r2SCAN run on Er2SiO4Se (Pbcm) finished: number of 4p electrons per selenium atom in filled states = 4.8, barycentre of the filled part of the Se 4p band referenced to the valence band edge E_v = -1.90 eV
HSE06 run on barium hexaselenohypodiphosphate (Ba2P2Se6) (R-3) finished: theoretical smallest direct band-gap energy E_g,dir = 2.31 eV, theoretical electronic band gap E_g with SOC included = 2.04 eV
HSE06 run on C4H4O4 (Pc) finished: theoretical E_gap = 4.33 eV
r2SCAN+U run on HgIn2UI6 (P1) finished: number of 5f electrons per uranium atom in filled states = 2.8, barycentre of the filled part of the U 5f band referenced to the valence band edge E_v = -1.28 eV, number of 5p electrons per iodine atom in filled states = 5.2, barycentre of the filled part of the I 5p band referenced to the valence band edge E_v = -1.95 eV